Computed values

amorphous SiO2 with 4.1 × 10¹⁴ F atoms/cm², (cyclopentadienyl)tris(dimethylamido)hafnium adsorbed, 1.45 nm² cell, gas at 10 Pa by transition-state theory on r2SCAN+rVV10 (remark: not checked against measurements; one patch of a glass that a learned potential made; the slab has a lower form) -> log10 of the equilibrium site occupancy (fraction of sites) by the intact molecule at 250 °C, neglecting reactions -11.1
a-Si3N4 surface bearing 4.3 NH2 groups and 4.3 NH groups per nm², MoO2Cl2 adsorbed on a full inhibitor layer of 2,2,6,6-tetramethyl-3,5-heptanedione (enol) (bound by Hthd + NH2* → C11H19O2* + NH3; 1.7 per nm²), less one molecule per cell,, 1.16 nm² cell, gas at 10 Pa by transition-state theory on HSE06-D3(BJ)//r2SCAN+rVV10 (remark: not checked against measurements; one patch of a glass that a learned potential made; the reference layer relaxed to a lower form; the slab has a lower form; with estimated vibrations) -> log10 of the equilibrium site occupancy (fraction of sites) by the intact molecule at 400 °C, neglecting reactions -3.1